DFT results

We ran HSE06 on r2SCAN geometries on an O atom (bonded to 2 Ga and 1 Zn; 3.23 Å from the defect) at interstitial H (charge -1; as a hydroxyl; nearest metals Zn at 2.4 Å, Ga at 2.4 Å, Zn at 2.6 Å, Ga at 2.9 Å and Zn at 3.2 Å) in amorphous phase of In-Ga-Zn-O with 1:3:6 cation stoichiometry (remark: such values missed their lab check; a learned potential made the glass; it may ionize in a larger cell; metals trap two of the electrons, and in HSE06 such forms are almost never as stable as charge +1) and found that its quadrupole coupling C_Q of ¹⁷O is 6.31 MHz.
We ran r²SCAN on an O atom (bonded to 2 In and 1 Zn; 3.64 Å from the defect) at an O vacancy (charge 0; the missing O was bonded to 1 In and 2 Zn; nearest metals Zn at 1.6 Å, In at 1.8 Å, Zn at 2.1 Å, Zn at 3.8 Å and In at 4.0 Å) in amorphous InGaZnO4 of low density (5.24 g/cm³) (remark: such values missed their lab check; a learned potential made the glass) and found that its quadrupole coupling C_Q of ¹⁷O is 2.25 MHz and its field-gradient asymmetry η is 0.41.
When an O atom (bonded to 4 Zn; 3.00 Å from the defect) (the higher in coupling of 2 such) at interstitial H (charge -1; as a hydroxyl; nearest metals Zn at 2.3 Å, Zn at 2.3 Å, In at 2.5 Å, Zn at 2.6 Å and Zn at 2.6 Å) in a-InZnO (In:Zn = 1:5) is calculated with r²SCAN (remark: such values missed their lab check; a learned potential made the glass; it may ionize in a larger cell; metals trap two of the electrons, and in HSE06 such forms are almost never as stable as charge +1; includes a lasting rearrangement of the glass), the quadrupole coupling C_Q of ¹⁷O is 2.69 MHz and the field-gradient asymmetry η is 0.56.
When an O atom (bonded to 1 In and 3 Zn at 1.95 to 2.10 Å) in amorphous phase of In-Ga-Zn-O with 2:1:2 cation stoichiometry (defect-free quenched configuration #4) is calculated with HSE06 on r2SCAN geometries (remark: such values missed their lab check; a learned potential made the glass), the quadrupole coupling C_Q of ¹⁷O is -2.20 MHz.